DFT results

hydrogen-passivated Si0.5Ge0.5(100)-2×1 surface with a single H bonded to every dimer atom, etch step (*GeH)(*Si)2SiH + Cl2(g) → (*GeH)(*Si)SiHCl + *SiCl (Cl2 breaking the Si-Si back bond), at the Si that starts bonded to H at 1.49, Si at 2.35, Si at 2.36 and Ge at 2.46 Å, whose 2.36 Å bond breaks, 1.22 nm² cell by r2SCAN+rVV10 (remark: not checked against measurements; one random arrangement of the alloy) → pre-reaction adsorption energy (negative = favorable) -0.30 eV, relative energy of the product (separated reactants = 0) -2.27 eV
(101) surface of α-cristobalite SiO2 with 4.9 Q³ silanols per nm², reaction O-Si(SiCl3)(OH)2* + H2O → O-Si(OH)3* + SiHCl3 (co-reactant's ligand exchange; following O-H* + Si2Cl6 → O-Si(SiCl3)Cl2* + HCl and then O-Si(SiCl3)Cl2* + H2O → O-Si(SiCl3)Cl(OH)* + HCl and then O-Si(SiCl3)Cl(OH)* + H2O → O-Si(SiCl3)(OH)2* + HCl; the grafted Si is bonded to one O of the surface; SiCl3 = trichlorosilyl), 1.63 nm² cell by r2SCAN+rVV10 (remark: not checked against measurements) → adsorption energy prior to reaction (negative values indicate binding) -0.78 eV, ΔE from infinitely separated reactants to infinitely separated products -1.01 eV, ΔE from infinitely separated reactants to infinitely separated products for the best of the sites tested -1.23 eV, ΔE_rxn from separated reactants to products still adsorbed on the surface -1.57 eV, ΔE for desorption of the volatile product 0.56 eV
Ge(001)-(2×1) with all other surface sites capped by Cl, reaction GeCl4(g) → GeCl3* + Cl* (dissociative adsorption) at the two atoms of one dimer (bare Ge and bare Ge), 2.56 nm² cell by HSE06-D3(BJ)//r2SCAN+rVV10 with a ωB97M-V cluster correction (remark: not checked against measurements) → adsorption energy prior to reaction, negative for binding -0.79 eV, product energy referenced to the separated reactants -1.93 eV
clean GaAs(001) beta2(2x4), reaction PH2C(CH3)3(g) → PHC(CH3)3* + H* (dissociative adsorption) at the two atoms of one dimer (bare As and bare As), the dimer is a top one, 2.55 nm² cell by rev-vdW-DF2//r2SCAN+rVV10 (remark: not checked against measurements; the adsorbed state is at another site) → adsorption energy prior to reaction, negative for binding -1.14 eV
α-AlF3(01-12) with one added AlF3 unit, ligand transfer F* + Al(NMe2)3 → NMe2* + AlF(NMe2)2, which hands NMe2 to the added Al atom (originally bonded to 5 F), 1.92 nm² cell by RPBE//r2SCAN+rVV10 (remark: not checked against measurements) → pre-reaction adsorption energy, negative for a bound state -0.44 eV, reaction energy ΔE = E(separated products) − E(separated reactants), lowest-energy surface structure found -0.35 eV
1 ML H on diamond(111), i.e. one H atom per top-layer C atom, etch step (*C)3CH + HF(g) → (*C)3CF + H2(g) (HF replacing H), 0.88 nm² cell by rev-vdW-DF2//r2SCAN+rVV10 (remark: not checked against measurements) → pre-reaction adsorption energy (negative = favorable) -0.10 eV, relative energy of the separated products (separated reactants = 0) 0.61 eV, E(adsorbed products) − E(separated reactants) 0.56 eV, energy required to desorb the volatile reaction product 0.05 eV
wurtzite-phase ZnO(0001) ALD starting surface with 5.6 bridging hydroxyls (OH) per nm², reaction O-ZnMe* + H2O → O-Zn(OH)* + CH4 (co-reactant's ligand exchange; following O-H* + ZnMe2 → O-ZnMe* + CH4; the grafted Zn is bonded to one O and one OH of the surface), 1.08 nm² cell by ωB97M-V//r2SCAN+rVV10 (remark: not checked against measurements; the polar slab has an unscreened field) → adsorption energy prior to reaction, negative for binding -1.10 eV, reaction energy after desorption of the gaseous product, relative to the separated reactants -0.82 eV, reaction energy to the adsorbed product state, referenced to the separated reactants, before desorption -0.97 eV, energy cost of desorbing the gaseous product from the surface 0.15 eV
otherwise clean AlN(10-10), reaction SiH4(g) + NH2* → NH(SiH3)* + H2(g) (exchange with a surface group; the two bonds swap partners) at a surface Al atom, a neighbouring N bears H, 1.23 nm² cell by HSE06-D3(BJ)//r2SCAN+rVV10 (remark: not checked against measurements) → adsorption energy prior to reaction, negative for binding -0.82 eV